Computed values

compound	system	theory	remark	stable charge with the Fermi level at the VBM of amorphous InGaZn4O7 [e]	stable charge with the Fermi level at the CBM of amorphous InGaZn4O7 [e]
Ga_Hf near the a-HfO2/a-InGaZn4O7 interface	0.7 Å from interface 1 in a-HfO2, coordinated by 5 O	HSE06	one site in one model; shallow levels aren't counted	1	-1
O vacancy in the vicinity of the a-InGaZn4O7/a-Al2O3 interface	2.2 Å into the a-InGaZn4O7 from interface 1	r2SCAN	one site in one model; shallow levels aren't counted; a lower structure may be missing	2	0.00